crystal & space group & case & theory & remark & result \\
\hline
α-quartz silicon dioxide & P3221, No. 154 & interstitial Pt, ground-state configuration in each charge state & DD-r²SCAN & not checked against measurements & relaxation volume at charge +2, Fermi level at the top of the valence band 12.3 Å^3; relaxation volume ΔV_rel of the +2 charge state, Fermi energy at the conduction band edge 53.6 Å^3; strain derivative of the defect formation energy, dE_f/dε, for biaxial tension in the (001) plane, q = +2, EF at the VBM -70 meV/%; minimum ∂E_form/∂ε over orientations, uniaxial tension along [100] with lateral relaxation, charge state +2, Fermi level at Ev -73 meV/%; max ∂E_form/∂ε for [100] uniaxial stress, tension positive, maximum taken over orientations, charge state q = +2, εF = VBM -7 meV/% \\
clean W(110) & - & reaction Mo(CO)6 → Mo(CO)5* + CO* at a full inhibitor layer of methanethiol (bound by MeSH → CH3S* + ½ H2; 8.1 per nm²), 1.48 nm² supercell, gas pressure 10 Pa & transition-state theory on rev-vdW-DF2//r²SCAN+rVV10 & not checked against measurements; a higher saddle may lie on the way; from a constrained structure, not a true saddle; other bonds change too; the inhibitors move aside, over an unknown barrier; the top may be a constrained point on the way into the layer; with estimated vibrations & decadic logarithm of the rate coefficient in s⁻¹ for reaction out of the adsorbed state at 250 °C -20.6 \\
IGZO & P2/m, No. 10 & Rh substitutional on Ga, ordered cations, ground-state configuration in each charge state & r²SCAN & one charge would lose its carrier to a band; not checked against measurements & E(+/2+) - E_VBM -0.04 eV; shift per unit pressure of the (+2/+1) defect level measured from the valence band edge, ET − EV -18 meV/GPa; d(EC − ET)/dp, +2/+1 level 38 meV/GPa \\
La_Ta in a-TaN & - & arithmetic mean over sites & r²SCAN & not checked against measurements; a learned potential made the glass; other atoms move most in some hops; some hops don't start from their lowest state; sites were chosen for an easy hop of the host's atom & jump barrier into an adjacent tantalum vacancy 0.10 eV \\
Nb impurity at the coincidence interface of (110)-oriented Mo and (0001)-oriented Ru & - & A = 1.05 nm² per solute, coincidence lattice of 15:16 surface meshes, azimuthal rotation 24.7°, Ru strained by 3% and 0.9% & PBEsol & not checked against measurements; an idealized interface, with no sites tried inside the Ru & solute binding energy at the most stable site relative to a substitutional site in bulk Mo, negative if bound -0.11 eV \\
an extra Ca atom in hydrogenated amorphous silicon carbonitride (SiCN:H) with 39% H & - & Fermi level at mid-gap & r²SCAN+rVV10 on r²SCAN geometries & not checked against measurements; the glass is a bond-switching model; no lower charge was tried & minimum-energy charge state q 0.00 e \\
wurtzite-structured Al0.67Sc0.33N(0001) thin film with zirconium (0001) top and bottom electrodes shorted together & - & thickness: 8 cation planes, alloy ordering: zigzag chains of the minority cation, electrodes: hcp Zr strained to the film, domain state: single & PBEsol with a finer k-mesh on r²SCAN+rVV10 geometries & the same calculation in r2SCAN+rVV10 missed its lab check; an interface reacted; a band edge may be pinned at the Fermi level; includes any change in the interface's bonding & change in electron barrier height on polarisation reversal (pointing away from the electrode minus towards it) -0.07 eV \\
amorphous In-Zn mixed oxide with a molar In-to-Zn ratio of 2:1 & - & O atom (bonded to 4 In; 2.44 Å from the defect) at an O vacancy holding two H (charge 0; as two H on metals; the missing O was bonded to 4 In; nearest metals In at 2.1 Å, In at 2.2 Å, In at 2.7 Å, In at 3.0 Å and In at 3.5 Å) & LAK on r²SCAN geometries & such values missed their lab check; a learned potential made the glass; the structure isn't a minimum in HSE06 & C_Q(¹⁷O) -2.19 MHz \\